Simulation summary

r2SCAN on r2SCAN+rVV10 geometries run on bare Ru(0001) slab, adsorbed product of the step SiH3* → SiH2* + H* (earlier: SiH4 dissociates at its bond to H), coverage 0.99 × 10¹⁴ cm⁻² (remark: the product may have lower forms) finished: work function Φ of the adsorbate/substrate system = 4.91 eV